rhombohedral In2ScAlO6 (R3); PBEsol; bulk modulus: 184 GPa
orthorhombic FeCoB (Ima2); PET-OMat-S (machine-learned potential); bulk modulus: 243 GPa